DFT results

Fe2CuGeC2O4F12 in P-1, no. 2 by r2SCAN+rVV10 → gain of the lowest order found, collinear or not, over the try's own 0.0 meV per magnetic atom, gain of a non-collinear order with the crystal held 0.0 meV per magnetic atom, gain of a non-collinear order over the lowest collinear one 0.0 meV per magnetic atom, gain of a non-coplanar order over the lowest flat or collinear one 0.0 meV per magnetic atom, lead of the lowest order, collinear or not, over parallel spins 114 meV per magnetic atom, magnetisation with spins free to turn 0.04 T
Cu2Ge2Te3 in P1, no. 1 by r2SCAN+rVV10 → density 6.01 g/cm³, energy above competing phases 29 meV/atom, cohesive energy 3.48 eV/atom
Mn5B3 in I4/mcm, no. 140 by r2SCAN → net moment 1.08 μB/atom
AlZn2Ni in P6_3/mmc, no. 194 by the learned potential PET-OMATPES, at its own relaxed structure and not DFT's → volume in a learned potential, at its own relaxed structure 13.54 Å³ per atom, formation energy in a learned potential, at its own relaxed structures -0.274 eV per atom, energy above rivals in a learned potential, at its own relaxed structures 82 meV per atom
NaMnMoO4F in C2/c by r2SCAN+U → net moment 0.00 μB/atom
Cu4SO4Te in P1, no. 1 by r2SCAN+rVV10 → density 6.17 g/cm³, energy above competing phases 62 meV/atom, cohesive energy 4.07 eV/atom, states at Fermi level 0.12 per eV per atom
LiAsSe2 in Cc, (310) surface by r2SCAN → surface energy 0.20 J/m2
NiLa2Ba2As4 in Pmmn, no. 59 by r2SCAN (remark: the magnetic order is undecided) → largest atomic moment 0.28 μB, magnetisation 0.02 T, size of the spin polarisation at Fermi level 29 %
Mo2NiN3 in P-31m, no. 162 by r2SCAN → largest atomic moment 1.34 μB, magnetisation 0.11 T, size of the spin polarisation at Fermi level 85 %, lead of parallel spins over the best other order -56 meV per magnetic atom
Cs2Ag2HgAs2 in C2/m by HSE06 → theoretical least direct gap 2.20 eV
HgMgNaSbTe in P3m1, no. 156 by r2SCAN+rVV10 → energy of formation -0.60 eV/atom
Ge2MoO6 in I4_1md, no. 109 by HSE06 → mean altermagnetic splitting in HSE06 0.036 eV
Cu2FeHf in R3m, no. 160 by r2SCAN → energy of formation -0.09 eV/atom
Ga4CrV7N4 in Pm, no. 6 by PBEsol+DMFT at 600 K, paramagnetic → mass enhancement by DMFT 1.91, electronic heat capacity coefficient γ by DMFT, per formula unit 71.9 mJ/(mol K²), instantaneous local moment by DMFT 2.66 μB, lasting local moment by DMFT 1.89 μB, paramagnet's gap by DMFT 0.0 eV
Si2Sb3 in C2/m, no. 12 by r2SCAN+rVV10 → theoretical least direct gap 0.54 eV
NiZnSrO3 in Pmc2_1, no. 26 by r2SCAN+U → net moment 0.00 μB/atom